Formula  Case  Functional  Remark  Computed Δ(EC − EV) of the pristine host with the same density n of jellium-compensated electrons [eV]  Shift of the absorption edge to higher energy in the dopant-free host with the same number of extra electrons in jellium [eV]  Drude effective mass of the pure host with as many conduction electrons on a homogeneous positive background [m0]  Unscreened plasma frequency of the undoped host with the same number of electrons in a jellium background [eV]
crystalline InGaZnO4 (R3m) at a substitutional Nb doping level of 1.4×10²¹/cm³ (Ga-site fraction 11.1%)  crystalline, Ga and Zn in distinct layers, ordered neutral dopants, lattice constants fixed at pristine r2SCAN values, dopant site symmetry m, SOC neglected  HSE06 on r2SCAN geometries  this method missed its lab check; another form is close in energy, and other methods may prefer it  -0.130  1.257  0.443  2.06